## Hf2ZrTiN4Br4 [Fmm2], sheet, 2 layers
SCAN results
mean electron mass: 0.37 m_e

## CaPbHfTiO6 [I-4, #82]
GGA-PBE results
remark: doubtful
mean electron mass: 1.07 m_e

## PbSe [Cmcm]
GLLB-SC results
mean electron mass: 0.16 m_e
lab value: PbSe (Fm-3m): electron mass 0.07 m_e (300 K)

## K2MgZnF6 [Fm-3m, #225]
r²SCAN+D3(BJ) results
mean electron mass: 0.53 m_e

## β-GaS [P63/mmc]
PBE+D3 results
mean electron mass: 0.19 m_e

## Cu4SO [P-43m, #215]
PBE+U results
mean electron mass: 0.48 m_e

## InSe (indium(II) selenide) [R3m, #160], 2D slab, layer count 1
LDA results
mean electron mass: 0.17 m_e

## ScInGa4Al6N12 [P1, #1]
r²SCAN results
mean electron mass: 0.27 m_e